Simulation summary

r2SCAN meta-GGA gives FeCrO3 (space group Pnma) a net magnetization of 0.0 μB/atom.
r2SCAN+D4 predicts that PSOF7 (space group P1) has a volume of 15 Å3/atom.
r2SCAN meta-GGA predicts that Ti6Co16Si7 (space group Fm-3m) has a ΔEf of -0.5 eV/atom.
HSE06 hybrid DFT gives LiGaSi2N4 (space group Pc) a ΔEf of -1.1 eV/atom.
r2SCAN meta-GGA predicts that BaAuIn2 (space group Cmcm) has a volume of 29 Å3/atom.
HSEsol gives Ba3CaAs3 (space group R3c) (no spin) a ΔEf of -1.2 eV/atom.
DFT (PBE) predicts that Ca2ReGeC (space group Pnma) has a volume of 23 Å3/atom.
r2SCAN meta-GGA gives Ni3Sn-type Ti3In a ΔEf of -0.2 eV/atom.
a learned potential, on a structure that the potential relaxed and DFT didn't predicts that Ba3Y2Fe3O12 (space group R3) has a mean atomic volume of the structure optimised with a machine-learned potential and not with DFT of 12.83 Å3/atom, a ΔEf with both energy and relaxation from an ML potential instead of DFT of -2.599 eV/atom and a ΔE_MLIP vs. competing phases (MLIP-relaxed, not DFT-relaxed) of 100 meV atom⁻¹.
PBE with spin-orbit coupling, by independent particles and with the shift to HSE06's gap predicts that BeIn2At4 (space group P21) (gap: HSE06, wavelength: 589, thickness: 500) has an ion-clamped dielectric constant (independent-particle approximation, SOC included) of 8.03.
DFT (PBE) gives Cs2AgMoCl6 (space group Fm-3m) a volume of 29 Å3/atom.
DFT (PBE) gives Ce2PtIn8 (space group P4/mmm) a mass density of 8.37 g/cm³, an energy relative to the most stable decomposition products of -11 meV atom⁻¹, a cohesive energy of 3.43 eV/atom and a total DOS at the Fermi energy of 1.14 per eV per atom.
HSE06 hybrid DFT predicts that CuInSe2 (space group P3m1) has a calculated band gap of 0.6 eV. As measured, CuInSe2 (phase not stated) has a band gap of 1.04 eV (direct, p-type).
DFT (PBE) predicts that Na3VTe4 (space group P-43m) has a ΔEf of -0.6 eV/atom.
r2SCAN+U predicts that CeCu3Co4O12 (space group Im-3) has a bulk modulus B0 of 225 GPa.
PET-MAD, harmonic, on a structure that the potential relaxed and DFT didn't predicts that Li2PbGeS4 (space group I-42m) has a lowest zone-center optical phonon frequency (MLIP, imaginary shown as negative) of 2 cm^-1, an ω_max(Γ) (MLIP, no LO-TO splitting) of 378 cm^-1, a minimum phonon frequency over cell-doubling q-points with a machine-learned interatomic potential (negative values denote imaginary frequencies) of -11 cm^-1, a largest imaginary phonon frequency from a machine-learning potential (given as negative, 0 if none) of -11 cm^-1 and a highest phonon frequency from a machine-learned interatomic potential of 422 cm^-1.
r2SCAN meta-GGA gives Zn2Ru5Se10S2 (space group Pca21) an energy relative to the most stable decomposition products of 47 meV atom⁻¹ and a cohesive energy of 4.03 eV/atom.
r2SCAN+rVV10 gives Cs2FeCl6 (space group I4/mmm) a mass density of 3.50 g/cm³, an energy relative to the most stable decomposition products of 37 meV atom⁻¹, a cohesive energy of 3.24 eV/atom and a total DOS at the Fermi energy of 0.40 per eV per atom.
r2SCAN+rVV10 gives LiLa(CO3)2 (space group C2/c) a mass density of 3.95 g/cm³, an energy relative to the most stable decomposition products of -37 meV atom⁻¹ and a cohesive energy of 6.22 eV/atom.
r2SCAN+rVV10 predicts that Ba2Mn3As3F (space group P4/nmm) has a maximum atomic magnetic moment μ_max of 3.94 μB, a volume magnetization μ0M of 0.00 T and an E(lowest non-FM order) − E(FM) of -448 meV per magnetic atom.
r2SCAN+rVV10 gives Ba2CdAs2 (space group Cmc21) a mass density of 5.53 g/cm³, an energy relative to the most stable decomposition products of -60 meV atom⁻¹ and a cohesive energy of 3.54 eV/atom.
r2SCAN meta-GGA gives BeSiN2 (space group P3m1) a mass density of 3.22 g/cm³ and a cohesive energy of 5.73 eV/atom. When BeSiN2 (wurtzite, P63mc) is measured, the density is 3.24 g/cm³ (calculated from lattice parameters, X-ray).
DFT (PBE) predicts that Ta4VB4 (space group C2/m) has a ΔEf of -0.7 eV/atom.
r2SCAN+U gives CoMn2O4 (space group I41/a) a net magnetization of 0.7 μB/atom. Measurements on CoMn2O4 (spinel) find a saturation moment per atom of 0.014 μB (4 K).